Computed values

Se5S3 (space group P1), at 8 GPa / HSE06+D3 / longest S bond length in the first coordination shell: 2.267 Å / volume strain εV: -30.40 %
Cd2 Cs1 K1 Po2 S1 (space group #8), (001)-plane biaxial strain: +2.4% / HSE / longest S bond length in the first coordination shell: 2.532 Å / strain component in the direction normal to (001): -2.133 %
Ag2 B2 S2 Se1 Te1 (space group #5), (001)-plane biaxial strain: +2.4% / r²SCAN / longest S bond length in the first coordination shell: 1.947 Å / strain component in the direction normal to (001): -2.205 %
H4 La4 S2 Se1 Te1 (space group #12), (010)-plane biaxial strain: -0.75% / r²SCAN / longest S bond length in the first coordination shell: 3.044 Å / strain component in the direction normal to (010): 0.428 %
Cs1 S3 Si1 (space group #2), uniaxial strain ε = +1.5% along [100] / r²SCAN / longest S bond length in the first coordination shell: 2.428 Å / average transverse strain: -0.506 %
Hf2ZrS6 (space group Cm), +2% uniaxial strain along [100] / r²SCAN / longest S bond length in the first coordination shell: 2.655 Å / average transverse strain: -0.881 %
Ba4 S2 Se1 Te1 (space group #47), uniaxial strain ε = +1.5% along [001] / r²SCAN / longest S bond length in the first coordination shell: 3.369 Å / average transverse strain: -0.426 %
Pb4 S1 Se2 Te1 (space group #8), uniaxial strain ε = +2% along [001] / HSE / longest S bond length in the first coordination shell: 3.182 Å
germanium(IV) sulfide (space group #43), uniaxial strain ε = -1.6% along [010] / GGA-PBEsol / longest S bond length in the first coordination shell: 2.234 Å / average transverse strain: 0.184 %
Ba5SSe4 (space group Immm) / r²SCAN / longest S bond length in the first coordination shell: 3.304 Å
silver(II) sulphate (space group #2), (010)-plane biaxial strain: -1.5% / r²SCAN / longest S bond length in the first coordination shell: 1.489 Å / strain component in the direction normal to (010): 1.633 %
In3Ga3SSe5 (space group Cm), +1% biaxial strain in the (001) plane / r2SCAN+D3(BJ) / longest S bond length in the first coordination shell: 2.397 Å / strain component in the direction normal to (001): -0.411 %
As1 In1 S1 (space group #11), uniaxial strain ε = +1.6% along [100] / r²SCAN / longest S bond length in the first coordination shell: 3.024 Å
chalcostibite copper antimony disulphide / r²SCAN / longest S bond length in the first coordination shell: 2.439 Å
Bi1 In1 S6 Sb2 (space group #8), under 8 GPa / r2SCAN+D3(BJ) / longest S bond length in the first coordination shell: 2.972 Å / volume strain εV: -13.41 %
α-tin(II) sulfide, (010)-plane biaxial strain: -1.2% / r²SCAN / longest S bond length in the first coordination shell: 2.645 Å